Simulation summary

Task: estimate the PBE result for Se_Sb in ordered In0.5Al0.5P0.5Sb0.5 in R3m, No. 160 (site fraction 1/7).
Answer: unit-cell parameter a 4.248 Å, lattice constant c 21.30 Å, mean dopant-site bond length (CN = 4) 2.685 Å and per-atom volume change ΔV/V0 -0.993 %

Task: estimate the r2SCAN result for Bi_Ge (site 3 of 3) in ordered Ge0.3Si0.7 in P1, No. 1 (site fraction 1/9).
Answer: unit-cell parameter a 3.915 Å, b 5.540 Å, lattice constant c 10.36 Å, mean dopant-site bond length (CN = 4) 2.662 Å and per-atom volume change ΔV/V0 2.045 %